Computed values

According to r2SCAN+rVV10, the reaction O-WCl4* + BEt3 → O-WEtCl3* + BEt2Cl (ligand swap with a co-reactant; following O-H* + WCl5 → O-WCl4* + HCl; the grafted W is bonded to one O and one OH of the surface) on α-cristobalite SiO2(101) with 4.9 single silanols per nm² (1.63 nm² cell) (remark: the reference surface relaxed to a lower form) has a product-state bond length of the newly formed W–C bond of 2.10 Å.